r2SCAN with HSE06 band edges predicts that a zirconium atom occupying an yttrium lattice site (ZrY) in O6Sc3Y (P2_1/m) (remark: further charges may be stable) has a ZPL energy for hole capture by the 0 charge state of 3.72 eV, a relaxation energy for hole capture in charge state 0 of 0.84 eV, an average vibrational quantum for hole capture by a center of charge 0 of 63 meV, a lower-bound Huang-Rhys factor for capture of a hole by the defect with charge 0 of 13.3, a classical barrier height E_b for nonradiative h⁺ capture at q = 0 of 2.48 eV and an emission peak energy for radiative hole capture in charge state 0 of 2.88 eV.